DFT results

gaseous InCl3(AsH3) (name: (arsine)trichloroindium) was studied in ωB97X-D3(BJ), where its r(In-Cl) (center to ligand) equals 2.317 angstrom, its d(In–As) equals 2.706 angstrom, its min ∠As-In-Cl equals 98 °, its maximum As-In-Cl angle equals 99 ° and its chlorine–indium–chlorine angle equals 118 °. gaseous InCl2(NMe2) (name: dichloro(dimethylamido)indium) was studied in ωB97X-D3(BJ), where its r(In-Cl) (center to ligand) equals 2.300 angstrom, its d(In–N) equals 1.975 angstrom, its chlorine–indium–chlorine angle equals 119 °, its min ∠Cl-In-N equals 120 ° and its maximum Cl-In-N angle equals 121 °. Within ωB97X-D3(BJ), the pre-reaction complex of the gas-phase protolysis InCl3 + CH3OH → In(CH3O)Cl2 + HCl (singlet) is found to have an interatomic distance R(In-Cl) for the bond cleaved during the reaction of 2.31 angstrom, a Mayer bond order (MBO) of the In–Cl bond cleaved during the reaction of 0.99, an interatomic distance R(H-O) for the bond cleaved during the reaction of 0.97 angstrom, a Mayer bond order (MBO) of the H–O bond cleaved during the reaction of 0.94, an In–O distance (bond formed in the reaction) of 2.25 angstrom and a Mayer bond order of the new In–O bond made by the reaction of 0.31. gaseous InClI2 (name: chlorodiiodoindium) was studied in ωB97X-D3(BJ), where its d(In–Cl) equals 2.300 angstrom, its r(In-I) (center to ligand) equals 2.587 angstrom, its min ∠Cl-In-I equals 118 °, its maximum Cl-In-I angle equals 119 ° and its iodine–indium–iodine angle equals 123 °. Within ωB97X-D3(BJ), the insertion reaction InCl3 + SiCl2 → In(SiCl3)Cl2 in the gas phase is found to have a separation in the product of the indium and chlorine atoms whose bond was cleaved of 3.72 angstrom, a Mayer bond order (MBO) of the cleaved In–Cl bond in the product of 0.04, a r_In–Si (new bond, product geometry) of 2.52 angstrom, a Mayer bond order between the newly bonded In and Si atoms in the product of 0.89, a r_Si–Cl (new bond, product geometry) of 2.03 angstrom and a Mayer bond order between the newly bonded Si and Cl atoms in the product of 1.21. gaseous InCl3(NCMe) (NCMe: acetonitrile) was studied in PBE0-D3(BJ), where its In-Cl bond length (central atom to ligand) equals 2.324 angstrom, its In-N bond length (central atom to ligand) equals 2.289 angstrom, its IAO atomic charge at the In center equals 0.99 e and its QTAIM atomic charge q(In) at the central atom equals 1.70 e.